First-principles data

bare Cu(111), Sn atom (bonded to 4 F) of intact adsorbed SnF4, coverage 1.14 per nm²
functional: r2SCAN+rVV10
remark: partly dissociated, with a bond stretched by over 18%
minimum Sn–F bond length: 2.10 angstrom
length of the longest tin–fluorine bond: 2.22 angstrom
height above the topmost non-hydrogen atom of the adsorbate-free surface: 3.0 angstrom